amorphous mixed oxide of indium, gallium and zinc in the atomic proportions 4:2:3, O atom (bonded to 4 In at 2.10 to 2.32 Å), quenched structure 1, no defects | LAK on r2SCAN geometries (remark: such values missed their lab check; a learned potential made the glass; the sign means little, as η is near 1) | ¹⁷O quadrupolar coupling constant C_Q: -1.89 MHz
gas-phase MoF(OH) fragmentation yielding MoF and OH | r2SCAN-D4//ωB97X-D3(BJ) (remark: not checked against measurements) | ΔE<sub>diss</sub>(0 K): 4.11 eV
exchange reaction Ga(C<sub>2</sub>H<sub>5</sub>)<sub>3</sub>(g) + Si<sub>2</sub>H<sub>6</sub>(g) → GaH(C<sub>2</sub>H<sub>5</sub>)<sub>2</sub>(g) + CH<sub>3</sub>CH<sub>2</sub>SiH<sub>2</sub>SiH<sub>3</sub>(g) | transition-state theory with Eckart tunneling on ωB97M-V//ωB97X-D3(BJ) (remark: not checked against measurements) | log10 of the ratio of reaction rate to collision rate at 100 °C in the high-pressure limit: -21.0 | log10 of the ratio of reaction rate to collision rate at 200 °C in the high-pressure limit: -17.8 | log10 of the ratio of reaction rate to collision rate at 300 °C in the high-pressure limit: -15.7 | log10 of the ratio of reaction rate to collision rate at 400 °C in the high-pressure limit: -14.2
Si(100)-(2×1), with one F on each dimer atom, etch step F2(g) → F (on a further Si and a further Si) + F (on the site's neighbour Si), with the surface's Si-Si parted (the first reaction of F2 near the Si-Si dimer bond of (*Si)2(*SiF)SiF; biaxially strained by -2%), 1.14 nm² cell | r2SCAN+rVV10 (remark: its k-points omit Γ, so the gap may be too wide) | E<sub>HOMO</sub> (slab, before reaction, vs. vacuum): -6.60 eV | E<sub>LUMO</sub> − E<sub>vac</sub> of the slab before reaction: -5.20 eV
reaction Ru(cymene)(chd)(g) + 7 HCOOH(g) → Ru(s) + 14 CO(g) + 9 CH4(g), chd: 1,3-cyclohexadiene, cymene: p-cymene | CCSD(T) with measured sublimation enthalpies | ΔH<sub>rxn</sub>(298 K): 2.74 eV
amorphous mixed oxide of indium, gallium and zinc in the atomic proportions 1:1:2, In atom (neighbours O at 2.04, 2.10, 2.11 and 2.19 Å; H at 1.85 Å; nearest metal Zn at 2.91 Å; 1.85 Å from the defect) at interstitial H (charge 0; as H on metal; nearest metals Zn at 1.7 Å, In at 1.8 Å, Zn at 2.7 Å, Ga at 3.3 Å and In at 3.4 Å) | r2SCAN (remark: a learned potential made the glass; the structure isn't a minimum in HSE06; this form is never the stable one in HSE06) | s-orbital spin population in the atom's PAW sphere: -0.005 electrons | atomic p spin population (PAW sphere): 0.007 electrons | d-projected spin population within the atomic PAW sphere: 0.014 electrons
hexagonal niobium telluride (Nb<sub>3</sub>Te<sub>4</sub>) (P6<sub>3</sub>/m, #176), r2SCAN-relaxed structure | PBEsol (remark: without dispersion, so weakly bound layers or chains may lie too far apart) | areal ballistic conductance for transport normal to the (0001) plane: 0.295 ×10¹⁵ S/m² | areal ballistic conductance for transport normal to the (10-10) plane: 0.0600 ×10¹⁵ S/m² | areal ballistic conductance for transport normal to the (11-20) plane: 0.0587 ×10¹⁵ S/m² | areal ballistic conductance for transport normal to the (10-11) plane: 0.275 ×10¹⁵ S/m²
surface reaction AlF<sub>2</sub>I* → AlF<sub>2</sub>* + I* on the Al-terminated γ-TiAl(110) surface | harmonic transition-state theory on r2SCAN+rVV10//rev-vdW-DF2 (remark: the same calculation in rev-vdW-DF2 missed its lab check on barriers; the slab's lower magnetic state isn't used) | base-10 logarithm of the forward reaction rate constant in s⁻¹ at 200 °C: 9.7 | base-10 logarithm of the forward reaction rate constant in s⁻¹ at 300 °C: 10.2 | base-10 logarithm of the forward reaction rate constant in s⁻¹ at 400 °C: 10.6 | common logarithm of the rate constant of the back reaction in s⁻¹ per site, at 300 °C and unit coverages: 12.4 | log10 of the probability of reaction per surface impingement from the gas at 300 °C: 0.0
monoclinic niobium selenide (Nb<sub>2</sub>Se<sub>3</sub>) (P2<sub>1</sub>/m, #11), relaxed using the r2SCAN functional, b the shortest axis and c the longest | HSE06 + Boltzmann transport with a constant mean free path (remark: not checked against measurements) | orbital MR (B ⊥ I, Bλ = 100 T nm, three-axis average): 2.9 % | orbital MR (B ⊥ I, Bλ = 1000 T nm, three-axis average): 68 % | longitudinal orbital MR (three-axis average, field × mean free path = 100 T nm): 1.4 % | longitudinal orbital MR (three-axis average, field × mean free path = 1000 T nm): 28 %
alpha-TeO2 (P41212), Mg on Te's site | HSE06 (remark: a further charge may be stable) | highest thermodynamically stable charge state: 0.00 e | lowest stable charge state: -2 e
clean Mo(110), C atom (bonded to H, 2 C and Hf; one of 10 alike) of intact adsorbed HfCp2Cl2, areal coverage of 0.89 per square nanometer | PBEsol ΔSCF on r2SCAN+rVV10 geometries (remark: its lab check passed, but had no case like this; at best metastable, as a reacted form is lower; a charge-transfer final state, so the main line may lie higher) | C 1s core-level binding energy (CLBE, Fermi-level reference, aligned to one measured peak): 285.15 eV
a 6-atom Pd cluster on bare monoclinic HfO2(-111), unreacted with the surface | rev-vdW-DF2 (remark: the same calculation in r2SCAN+rVV10 missed its lab check; rests on an intact structure that is metastable against reacting with the surface) | energy of the heaped or upright form less the flat-lying form: -0.57 eV
cubic cobalt silicide (CoSi<sub>2</sub>) (Fm-3m, #225), Pt<sub>Si</sub> | RPBE on r2SCAN geometries (remark: not checked against measurements) | defect formation energy of dissolved Pt, chemical potentials fixed by bulk Pt and bulk Si: 0.85 eV
Ge dangling bond with two Ge and one O back bonds near the Ge(001)/Al<sub>2</sub>O<sub>3</sub> interface, 0.3 Å into the Ge from interface 2, the lower (001) face of Ge against Al2O3, total charge 0, reaction: Ge• + H2 → Ge-H + H | LC-ωPBE (remark: one path at one site in one model; the released atom ends up bonded, not free; an end point may not be fully relaxed; more than one step, with one saddle converged; the path dips below its start; not checked against measurements) | energy barrier from the initial state to the transition state: 1.08 eV
clean Cu(111), surface Cu atom (bonded to 9 Cu, and to C of the adsorbate; 0.1 Å above the adsorbate-free surface's top heavy atom) beside intact adsorbed hexafluoroacetylacetone (enol), areal coverage of 1.14 per square nanometer | RPBE ΔSCF on r2SCAN+rVV10 geometries (remark: its lab check passed, but had no case like this) | Cu 2p3/2 core-level binding energy (CLBE, Fermi-level reference, aligned to one measured peak): 932.84 eV | E<sub>B</sub>(Cu 2p3/2) − E<sub>B</sub>(substrate Cu 2p3/2): 0.03 eV
amorphous SiO2 with one OH group to six Si (modelled as Si36O75H6), reaction Si-OH + H2 → Si-H + H2O of one molecule with one Si-OH bond, at one 1.6 Å bond picked for a low product, with the attacked Si bonded to 4 O, and the leaving O to 1 H and 1 Si at an angle of 118° to the bond | PBE0-D3(BJ) on r2SCAN+rVV10 geometries (remark: not checked against measurements; the glass is a bond-switching model) | energy of the unreacted molecule adjacent to the bond vs. the isolated molecule and guest-free glass: -0.15 eV
isolated slab with 4 metal-atom layers built from bulk ferroelectric Pca21 ZrO<sub>2</sub> in the (101) orientation, c-axis polarization, 1×2 surface periodicity, positive face gaining and negative face losing 1 O²⁻ per 74 Å² | r2SCAN+rVV10 (remark: not checked against measurements; it may have no barrier to the lower form; only metastable) | average bond length of 2-fold coordinated O at the negative polar surface: 2.02 angstrom | Bader charge averaged over O atoms bound to 2 cations on the face with negative polarization charge: -1.26 e | average bond length of 3-fold coordinated O at the negative polar surface: 2.14 angstrom | Bader charge averaged over O atoms bound to 3 cations on the face with negative polarization charge: -1.31 e
wurtzite GaN with Zr on 12.5% of the cation sites and compensating vacancies on 4.17% of the cation sites, stress-free, one quasi-random Ga40Zr6N48 cell, uniform polarization reversal through the layered hexagonal structure | r2SCAN (remark: not checked against measurements) | switching barrier E<sub>b</sub>: 319.5 meV per formula unit | reaction energy of polarization switching, E<sub>final</sub> − E<sub>initial</sub>, without dopant rearrangement: 2.0 meV per formula unit | P<sub>s</sub> = ΔP/2 along the c axis: 120.3 μC/cm2
product adduct in the gas-phase ligand-exchange reaction of PtCl2(CO)2 with AlI3 to give PtClI(CO)2 and AlClI2, calculated as a singlet | ωB97X-D3(BJ) | Al–Cl separation for the bond created by the reaction: 2.09 angstrom | Al–Cl Mayer BO (bond made in the reaction): 1.22
alpha-Al<sub>2</sub>O<sub>3</sub> (R-3c, #167), C<sub>O</sub>, charge -1, C2 symmetry, local vibrational mode: the 2nd highest of 2 | r2SCAN (remark: its lab check passed, but had no case like this; may lie within the host's longitudinal optical band) | harmonic wavenumber: 888 cm⁻¹
Fd-3m Ge_(1−x)Si_x with x = 1.85% (8.1×10²⁰ substitutional Si atoms per cm³), neutral dopants in a periodic supercell, undoped r2SCAN lattice parameters, without SOC, CBM taken at L | TASK on r2SCAN geometries (remark: not checked against measurements; the band edge that is followed isn't the host's outermost in this method) | calculated host E<sub>g</sub> without dopants: 0.785 eV
hexagonal niobium silicide (NbSi<sub>2</sub>) (P6<sub>4</sub>22, #181), (10-12)-oriented surface, outer planes as cut: Si2/Si/NbSi/Nb at depths of 0.0/0.5/0.9/1.3 Å | optB88-vdW//rev-vdW-DF2 (remark: not checked against measurements) | workfunction: 5.0 eV [lab value: NbSi2 (P6222): work function = 4.2 eV]
gas-phase dissociative electron attachment e⁻ + GeH3Ph → GeH2Ph + H⁻ | CCSD(T)//ωB97X-D3(BJ) (remark: not checked against measurements) | thermodynamic energy threshold E<sub>thr</sub> at 0 K: 2.82 eV
clean Co(0001), bis(dimethylamino)dimethylsilane adsorbed, simulation cell cross-section 0.84 nm² | r2SCAN+rVV10 (remark: crowded by its periodic images) | shortest distance from the molecule's N to the surface's Co: 2.26 angstrom | maximum Si-N bond strain in the molecule on adsorption: 4 % | net molecular charge in the adsorbed state (Bader partitioning): -0.03 e
anatase-phase TiO<sub>2</sub>, film orientation: (101), biaxial strain: +3%, space group: C2/m, axes: ideal anatase cell | r2SCAN+rVV10 (remark: this method missed its lab check; r2SCAN+rVV10 missed a lab check of how strain shifts anatase's soft mode) | a-axis soft-mode frequency: 279 cm⁻¹ | ω<sub>soft</sub> (E ∥ b): 151 cm⁻¹ | soft-mode frequency along the c axis: 322 cm⁻¹ | ratio of the soft-mode dielectric strength to the ionic permittivity along a: 0.75 | proportion of the ionic dielectric response along b arising from the soft phonon: 0.97 | proportion of the ionic dielectric response along c arising from the soft phonon: 0.96
regular Al-O bond near the interface of Al2O3 on GaN(0001), 1.6 Å into the amorphous Al2O3 from interface 1, the Ga face, (0001), of GaN against Al2O3, total charge 0, reaction: among the atoms of Al-O + H2, a step that breaks Ga-O, O-Al and H-H and forms Ga-H and O-H | RPBE (remark: one path at one site in one model; a more direct path may be much lower; not checked against measurements) | energy barrier from the initial state to the transition state: 0.91 eV | E<sub>a</sub>,rev: 0.33 eV
cubic Ni (Fm-3m, #225), P<sub>Ni</sub> | RPBE (remark: this method missed its lab check) | change in defect formation energy at -1.5% volumetric strain under hydrostatic deformation: -21 meV | change in defect formation energy at +1.5% volumetric strain under hydrostatic deformation: 20 meV | E<sub>f</sub>(ε) − E<sub>f</sub>(0) for biaxial strain ε = -2% in the (111) plane: -55 meV | E<sub>f</sub>(ε) − E<sub>f</sub>(0) for biaxial strain ε = +2% in the (111) plane: 22 meV | ΔE^f (σ ∥ [100], ε = -1%): -6 meV | ΔE^f (σ ∥ [100], ε = +1%): 1 meV
clean Pt(111), reaction MoO2Cl2 → MoO2Cl* + Cl* at a full inhibitor layer of acetylacetone (enol) (bound by Hacac → C5H7O2* + ½ H2; 2.4 per nm²), less one molecule per cell,, at a gas pressure of 10 Pa, in a 1.67 nm² simulation cell | transition-state theory on r2SCAN+rVV10 (remark: not checked against measurements; the product can fall back, so it assumes a further step that takes 1 s; with estimated vibrations) | log10 of the net rate per site in s⁻¹ at 250 °C, ignoring competing reactions: -0.1 | log10 of the net rate per site in s⁻¹ at 400 °C, ignoring competing reactions: -0.1 | log10 of the net rate per site in s⁻¹ at 550 °C, ignoring competing reactions: -1.8
non-crystalline InGaZnO<sub>4</sub>, Zn atom (bonded to 5 O; 3.72 Å from the defect) at an O vacancy holding one H (charge -1; as H on metal; the missing O was bonded to 2 In and 1 Zn; nearest metals In at 2.0 Å, In at 2.1 Å, Zn at 2.4 Å, Ga at 2.8 Å and Ga at 2.9 Å) | r2SCAN (remark: such values missed their lab check; a learned potential made the glass; metals trap two of the electrons, and in HSE06 such forms are almost never as stable as charge +1) | ⁶⁷Zn quadrupolar coupling constant C_Q: 20.7 MHz | quadrupolar asymmetry parameter η<sub>Q</sub>: 0.10
beta-Ga<sub>2</sub>O<sub>3</sub> (C2/m, #12), W<sub>Ga</sub>, charge +2, spin 1/2, on the Ga site with 6 O at a mean 2.00 Å, about Cs symmetry, nucleus: O with 3 Ga at 1.91 to 2.12 Å and 1 W at 2.07 Å, 2.07 Å from the atom with the most spin, mean of 2 alike | HSE06 | ¹⁷O hyperfine coupling (A<sub>xx</sub> + A<sub>yy</sub> + A<sub>zz</sub>)/3: -0.44 MHz | ¹⁷O anisotropic hfi parameter (A∥ − a)/2: -3.82 MHz | e²qQ/h for ¹⁷O: -2.19 MHz | electric field gradient asymmetry parameter: 0.35 | Voronoi spin population of the atom: 0.037 electrons | PAW-sphere p spin population of the atom: 0.007 electrons
hydrogen interstitial (H_i) in the vicinity of the monolayer MoS<sub>2</sub>/a-HfO<sub>2</sub> interface, inside the amorphous HfO<sub>2</sub> film, 4.3 Å off interface 1, +1 state bonded to 1 hafnium and 1 oxygen, -1 state bonded to 2 hafnium | HISS (remark: one site in one model; its depth differs with its charge; the same calculation in HSE06 missed its lab check) | Hubbard U of the defect level, U_eff, with q = 0 as the middle charge state: -4.24 eV
glassy Y<sub>2</sub>Si<sub>2</sub>O<sub>7</sub>, reaction Si-O + H2O → Si-OH + H-O of one molecule with one Si-O bond, at one 1.57 Å bond of the attacked SiO4 unit, selected for low transition-state energy, the leaving O bridging 1 Si and 1 Y at an angle of 139° | r2SCAN+rVV10 (remark: this method missed its lab check on reaction energies; a learned potential made the glass; other bonds change too; the search is unsure in glasses with a metal; the attacked bond doesn't fully break; includes a lasting rearrangement of the glass) | product-state energy with the free molecule plus empty glass as the zero of energy (negative = more stable): -0.41 eV